## ordered PbSnS1.2Te0.8 (space group Cm)
PET-OMAD-S (machine-learned potential) results
shear modulus (Hill average): 17.22 GPa
Young's modulus (Hill average): 44.82 GPa
Poisson's ratio (Hill average): 0.301
longitudinal speed of sound in a polycrystal: 2.952 km/s
transverse speed of sound in a polycrystal: 1.574 km/s
elastic Debye temperature: 172.7 K